a-In–Ga–Zn–O with cation ratio In:Ga:Zn = 1:1:4, Zn atom (bonded to 4 O at 1.94 to 2.13 Å), defect-free, quenched sample 1 by r²SCAN with semicore states (remark: such values missed their lab check; a learned potential made the glass) -> electric quadrupole interaction constant C_Q(⁶⁷Zn) 18.7 MHz
a-In–Ga–Zn–O with cation ratio In:Ga:Zn = 1:2:1, Zn atom (bonded to 3 O at 1.88 to 1.96 Å), defect-free, quenched sample 3 by LAK on r²SCAN geometries (remark: such values missed their lab check; a learned potential made the glass) -> electric quadrupole interaction constant C_Q(⁶⁷Zn) 50.8 MHz
amorphous InGaZnO4 of low density (5.53 g/cm³), Zn atom (bonded to 4 O at 1.93 to 2.05 Å), defect-free, quenched sample 5 by LAK on r²SCAN geometries (remark: such values missed their lab check; a learned potential made the glass) -> electric quadrupole interaction constant C_Q(⁶⁷Zn) 19.7 MHz
a-In–Ga–Zn–O with cation ratio In:Ga:Zn = 5:1:6, Zn atom (bonded to 3 O; to 4 O without the defect; 3.18 Å from the defect) at an O vacancy holding two H (charge +2; as one H on metal and a hydroxyl; the missing O was bonded to 1 In, 1 Ga and 1 Zn; nearest metals Zn at 1.7 Å, Ga at 2.0 Å, In at 2.8 Å, Zn at 3.3 Å and Zn at 3.3 Å) by DFT-r2SCAN (remark: such values missed their lab check; a learned potential made the glass) -> electric quadrupole interaction constant C_Q(⁶⁷Zn) 50.2 MHz, η (EFG) 0.51
amorphous oxide of In and Zn in the atomic ratio 1:1, Zn atom (bonded to 4 O; 2.46 Å from the defect) at interstitial H (charge -1; as H on metal; nearest metals Zn at 1.7 Å, In at 1.8 Å, Zn at 2.5 Å, In at 2.8 Å and Zn at 3.3 Å) by HSE06 on r²SCAN geometries (remark: such values missed their lab check; a learned potential made the glass; usually not the lowest form at this charge; the sign means little, as η is near 1) -> electric quadrupole interaction constant C_Q(⁶⁷Zn) -19.1 MHz
a-In–Ga–Zn–O with cation ratio In:Ga:Zn = 2:1:1, Zn atom (bonded to 5 O at 1.97 to 2.19 Å), defect-free, quenched sample 7 by DFT-r2SCAN (remark: such values missed their lab check; a learned potential made the glass) -> electric quadrupole interaction constant C_Q(⁶⁷Zn) 21.5 MHz, η (EFG) 0.47
amorphous In-Ga-Zn oxide (In:Ga:Zn = 2:1:2), Zn atom (bonded to 4 O; 3.47 Å from the defect) at an O vacancy holding two H (charge +2; as one H on metal and a hydroxyl; the missing O was bonded to 2 In and 2 Zn; nearest metals In at 2.2 Å, In at 2.6 Å, Zn at 2.7 Å, Zn at 3.0 Å and In at 3.8 Å) by DFT-r2SCAN (remark: such values missed their lab check; a learned potential made the glass; the structure isn't a minimum in HSE06; the sign means little, as η is near 1) -> electric quadrupole interaction constant C_Q(⁶⁷Zn) -26.9 MHz, η (EFG) 0.91
a-In–Ga–Zn–O with cation ratio In:Ga:Zn = 1:1:2, Zn atom (bonded to 3 O at 1.84 to 2.03 Å), defect-free, quenched sample 1 by LAK on r²SCAN geometries (remark: such values missed their lab check; a learned potential made the glass; the sign means little, as η is near 1) -> electric quadrupole interaction constant C_Q(⁶⁷Zn) 47.5 MHz
a-In–Ga–Zn–O with cation ratio In:Ga:Zn = 3:1:2, Zn atom (bonded to 4 O at 1.90 to 2.05 Å) (the lower in coupling of 2 such), defect-free, quenched sample 4 by DFT-r2SCAN (remark: such values missed their lab check; a learned potential made the glass; the sign means little, as η is near 1) -> electric quadrupole interaction constant C_Q(⁶⁷Zn) -19.2 MHz, η (EFG) 0.95
a-In–Ga–Zn–O with cation ratio In:Ga:Zn = 1:3:6, Zn atom (bonded to 5 O; 3.54 Å from the defect) at an O vacancy (charge 0; the missing O was bonded to 1 In, 1 Ga and 2 Zn; nearest metals Ga at 1.7 Å, Zn at 1.7 Å, Zn at 1.9 Å, In at 2.8 Å and Ga at 3.5 Å) by HSE06 on r²SCAN geometries (remark: such values missed their lab check; a learned potential made the glass) -> electric quadrupole interaction constant C_Q(⁶⁷Zn) -14.7 MHz
a-In–Ga–Zn–O with cation ratio In:Ga:Zn = 5:1:3, Zn atom (bonded to 4 O; 3.92 Å from the defect) at an O vacancy (charge 0; the missing O was bonded to 2 In, 1 Ga and 1 Zn; nearest metals Ga at 1.7 Å, Zn at 1.7 Å, In at 2.5 Å, In at 3.0 Å and Ga at 3.5 Å) by LAK on r²SCAN geometries (remark: such values missed their lab check; a learned potential made the glass) -> electric quadrupole interaction constant C_Q(⁶⁷Zn) 21.0 MHz
a-In–Ga–Zn–O with cation ratio In:Ga:Zn = 2:2:1, Zn atom (neighbours O at 2.02, 2.15, 2.18, 2.19 and 2.29 Å; H at 1.76 Å; nearest metal Ga at 3.05 Å; 1.76 Å from the defect) at interstitial H (charge -1; as H on metal; nearest metals Zn at 1.8 Å, In at 1.8 Å, Ga at 2.5 Å, Ga at 3.1 Å and In at 3.2 Å) by DFT-r2SCAN (remark: such values missed their lab check; a learned potential made the glass; usually not the lowest form at this charge) -> electric quadrupole interaction constant C_Q(⁶⁷Zn) -11.5 MHz, η (EFG) 0.54